Simulation summary

BLYP run on A15 Ta3Si finished: formation energy = -0.10 eV/atom [measured: Ta3Si (P42/n): formation enthalpy = -37 kcal/mol, or -0.401 eV/atom (298 K)]
PET-OMat-S (machine-learned potential) run on CuInSSe in R3m finished: formation energy = -0.29 eV/atom
GGA-PBEsol run on Li2Mn3VO8 in R-3m finished: formation energy = -2.05 eV/atom
GGA-PBEsol run on CaZrSn2Si2 in Imm2 (remark: doubtful: it includes the strain energy of another functional's geometry) finished: formation energy = -0.20 eV/atom
GGA-PBEsol run on PbAl2ZrO6 in I-42m finished: formation energy = -2.65 eV/atom
GGA-PBE run on Zr5CoGa3 in P63/mcm finished: formation energy = -0.47 eV/atom
GGA-PBE run on Mg3GaN in Pm-3m finished: formation energy = -0.45 eV/atom
GGA-PBE run on VSnPtSe6 in P3m1 (remark: doubtful: it includes the strain energy of another functional's geometry) finished: formation energy = -0.40 eV/atom
optB86b-vdW run on HfTi in Cm (remark: doubtful: it includes the strain energy of another functional's geometry) finished: formation energy = 0.04 eV/atom
RPBE run on Li8S3O in Pm-3m finished: formation energy = -1.33 eV/atom
r²SCAN run on patrónite (VS4) (remark: doubtful: it includes the strain energy of another functional's geometry) finished: formation energy = -0.65 eV/atom
PBE+U run on Li10Mn3F16 in R-3m finished: formation energy = -3.07 eV/atom
SevenNet-l3i5 (machine-learned potential) run on CoGe in P63/mmc finished: formation energy = -0.14 eV/atom
revPBE run on BeCd2HgSe4 in Pm finished: formation energy = -0.53 eV/atom
SevenNet-0 (machine-learned potential) run on ZrSiC2 in P3m1 finished: formation energy = -0.12 eV/atom
GGA-PBE run on Pb2SnSe2Te in Imm2 (remark: doubtful: it includes the strain energy of another functional's geometry) finished: formation energy = -0.43 eV/atom